Simulation summary

Calculations on the (0001) surface of Mn3Pt (P63/mmc) (8.0 Å film) with revPBE (remark: doubtful: it includes the strain energy of another functional's geometry) yield a surface energy of 2.54 J/m2.
With DFT (PBE), we obtain for the (11$\bar{2}$0) face of rhombohedral ordered CdS$_{0.5}$Se$_{0.5}$ (R$\bar{3}$m, no. 166) (7.9 Å thick film) a surface energy of 0.42 J/m2.
Calculations on the (11$\bar{2}$0) face of alpha-LiGaO$_{2}$ (4.4 Å thick film) with DFT (PBEsol) yield a surface energy of 1.72 J/m2.
With PET-OMAD-S (machine-learned potential), we obtain for the (100) face of tetragonal BaPtSi$_{3}$ (I4mm, no. 107) (6.6 Å thick film) a surface energy of 0.90 J/m2.
With AM05, we obtain for the (001) face of monoclinic MgAl$_{4}$ (C2/m, no. 12) (18.7 Å thick film) (remark: doubtful: it includes the strain energy of another functional's geometry) a surface energy of 1.26 J/m2.
With PW91, we obtain for the (11$\bar{2}$0) face of wurtzite MgTe (20.5 Å thick film) a surface energy of 0.32 J/m2.
With r2SCAN meta-GGA, we obtain for the (100) face of tetragonal Hf$_{3}$Ge$_{2}$ (P4/mbm, no. 127) (10.6 Å thick film) (remark: doubtful: it includes the strain energy of another functional's geometry) a surface energy of 2.31 J/m2.
Calculations on the (11$\bar{2}$0) face of rhombohedral Al$_{2}$CS (R3m, no. 160) (10.4 Å thick film) with DFT (PBE) yield a surface energy of 1.15 J/m2.
Calculations on the (11$\bar{2}$0) face of ilmenite LiNbO$_{3}$ (7.8 Å thick film) with SevenNet-l3i5 (machine-learned potential) yield a surface energy of 0.79 J/m2.
Calculations on the (001) surface of pyrite FeS2 (Pa-3) (5.3 Å film) with PET-OMat-S (machine-learned potential) yield a surface energy of 1.02 J/m2.
With DFT (PBE), we obtain for the (110) face of tetragonal V$_{2}$MnFe (P4/mmm, no. 123) (6.0 Å thick film) (remark: doubtful: it includes the strain energy of another functional's geometry) a surface energy of 2.72 J/m2.
With r2SCAN meta-GGA, we obtain for the (010) face of monoclinic Rh$_{2}$Cu$_{3}$Al$_{5}$ (Cm, no. 8) (4.1 Å thick film) (remark: doubtful: it includes the strain energy of another functional's geometry) a surface energy of 1.62 J/m2.
With DFT (PBE), we obtain for the (100) face of β-NaFeO2-type MgSiN$_{2}$ (7.9 Å thick film) (remark: doubtful: it includes the strain energy of another functional's geometry) a surface energy of 1.99 J/m2.
Calculations on the (100) face of epsilon-Cu$_{3}$Sn (Pmmn, no. 59) (6.4 Å thick film) with r2SCAN+rVV10 (remark: doubtful: it includes the strain energy of another functional's geometry) yield a surface energy of 1.24 J/m2.
With MACE-MPA-0 (machine-learned potential), we obtain for the (001) face of orthorhombic CoNi$_{2}$Si$_{6}$ (Immm, no. 71) (11.3 Å thick film) a surface energy of 1.32 J/m2.
Calculations on the (100) face of tetragonal Sr$_{2}$TiSnO$_{6}$ (I4/m, no. 87) (5.7 Å thick film) with WC (remark: doubtful: it includes the strain energy of another functional's geometry) yield a surface energy of 1.01 J/m2.